DFT results

Within DFT (LDA), rhombohedral Cd5S2Se2Te [R3m] is found to have an energy of formation of -0.52 eV/atom.